Simulation summary

- Ta(CH₃O)₃ adsorbed on the N-terminated (101̄1) surface of ε-TaN: r²SCAN+rVV10//rev-vdW-DF2 (remark: the same calculation in rev-vdW-DF2 missed its lab check) formation energy taking Ta(s), CH₄(g), H₂O(g) and H₂(g) as the reference states -1.90 eV
- Σ3 (112)[11̄0] symmetric tilt CSL boundary in CsCl-type NiAl with Ni substituted by Zn, one solute per 0.80 nm² of boundary area: RPBE (remark: not checked against measurements) segregation energy at the most stable site, relative to a substitutional site in bulk NiAl (negative = favorable segregation) -0.32 eV
- adsorption structure of SnCl₄ on bare, non-hydroxylated α-Al₂O₃(0001), undissociated, 0.73 molecules/nm²: ωB97M-V//r²SCAN+rVV10 (remark: not checked against measurements; partly dissociated, with a bond stretched by over 18%; at best metastable, as a reacted form is lower in r2SCAN+rVV10) adsorption energy, defined as E(adsorbate/surface) − E(surface) − E(free adsorbate) -2.50 eV
- non-crystalline In–Ga–Zn oxide with [In]:[Ga]:[Zn] = 1:2:1, O atom (neighbours Ga at 1.86 Å (which has 3 O), Ga at 1.96 Å (4 O), In at 2.17 Å (6 O), Zn at 2.34 Å (5 O); 3.02 Å from the defect) at an O vacancy (charge +1; the missing O was bonded to 1 In, 2 Ga and 1 Zn; nearest metals Ga at 1.8 Å, Zn at 2.3 Å, Ga at 2.4 Å, In at 2.5 Å and Ga at 3.6 Å): r2SCAN (remark: not checked against measurements; a learned potential made the glass; this form is never the stable one in HSE06) Fermi contact coupling A_iso of ¹⁷O -41.0 MHz, smallest-magnitude ¹⁷O A-tensor principal component -29.8 MHz, ¹⁷O hyperfine coupling Ayy (intermediate-magnitude principal value) -30.0 MHz, principal ¹⁷O HFCC (largest in magnitude) -63.1 MHz
- RuO₂/Ru(101̄1): rev-vdW-DF2 shortest bond from adsorbate Ru to surface Ru 2.46 Å, d(O_ads–Ru_surf), shortest 2.02 Å, maximum Ru-O bond length within the adsorbate 2.00 Å
- Ir [Fm-3m], free-standing 0.22 nm thick (111) film, 1 atomic layer: r2SCAN (remark: this method missed its lab check on elements' work functions; the relaxation wasn't fully converged; magnetic here, unlike the bulk, perhaps spuriously) work function Φ 6.01 eV
- bare Si(100) slab with p(2×2) dimer buckling, Si atom (in C3H10NSi; bonded to N and 3 C) of reacted SiMe3(NHSiMe3) (split into C3H9Si (on Si) and C3H10NSi (on Si)), areal coverage of 0.85 per square nanometer: r²SCAN ΔSCF on r²SCAN+rVV10 geometries (remark: not checked against measurements; other products may be lower) core-level Si 2p3/2 binding-energy shift (relative to Si bonded to N and 3 C in gaseous SiMe3(NHSiMe3)) -0.49 eV, initial-state part of the Si 2p3/2 shift (relative to Si bonded to N and 3 C in gaseous SiMe3(NHSiMe3)) 0.89 eV, final-state (screening) part of the Si 2p3/2 shift (relative to Si bonded to N and 3 C in gaseous SiMe3(NHSiMe3)) -1.38 eV
- baddeleyite-type hafnium oxide, Mn_{Hf} center, defect charge -2, electron spin 5/2, point symmetry ~C1: r²SCAN on HSE06 geometries N↑ − N↓ summed over all Hf atoms 0.05 electrons, N↑ − N↓ summed over all Mn atoms 4.61 electrons, N↑ − N↓ summed over all O atoms 0.34 electrons
- gas-phase ion-pair formation e⁻ + MePO3H2 → CH2P(O)(OH)2⁺ (rearranged) + H⁻ + e⁻, parent molecule: methylphosphonic acid: r²SCAN-D4//ωB97X-D3(BJ) (remark: not checked against measurements) Eth (thermochemical, 0 K) 11.83 eV
- SiH₄ + Cl → SiH₃ + HCl reaction with all species adsorbed on Co/Si-terminated CoSi(100): harmonic transition-state theory on optB88-vdW//rev-vdW-DF2 (remark: the same calculation in rev-vdW-DF2 missed its lab check on barriers) log₁₀(k1/s⁻¹), forward step, per site with θ = 1 for each adsorbed reactant, T = 200 °C 5.8, log₁₀(k1/s⁻¹), forward step, per site with θ = 1 for each adsorbed reactant, T = 300 °C 7.0, log₁₀(k1/s⁻¹), forward step, per site with θ = 1 for each adsorbed reactant, T = 400 °C 7.8, log10 kb (s⁻¹ per site, unit coverages) at 300 °C 12.1
- (CH₃)₃CN* → CH₃C(CH₂)(CH₃)N* + H* on the Si-terminated Mo₃Si(110) surface: rev-vdW-DF2 (remark: not checked against measurements) reaction energy at infinite separation of the adsorbed species 0.27 eV
- an isolated pair of neutral C and Ne atoms, lowest electronic state found, spin-unrestricted: scalar-relativistic Hartree-Fock (remark: unlike r2SCAN's) net number of unpaired electrons at 0.3 Å 4